Simulation summary

| Compound | System | Functional | Remark | Integrated spin magnetization in the atom's Voronoi volume [electrons] |
|---|---|---|---|---|
| 4H-SiC | nearest-neighbor Cl<sub>C</sub>–B<sub>C</sub> pair, 4H polytype, charge -1, spin 1/2, on the hexagonal site of C and the quasi-cubic site of C, about C1 symmetry, nucleus: Si with 4 C at 1.89 to 1.90 Å and 1 Si at 2.65 Å, 2.65 Å from the atom with the most spin | r2SCAN on HSE06 geometries | - | 0.054 |
| ferroelectric orthorhombic HfO<sub>2</sub> | nearest-neighbor Zr<sub>Hf</sub>–Zr<sub>Hf</sub> pair, charge -1, spin 1/2, about C1 symmetry, nucleus: Hf with 7 O at 2.06 to 2.23 Å, 3.51 Å from the atom with the most spin | r2SCAN on HSE06 geometries | the electron may be partly the host's own | 0.015 |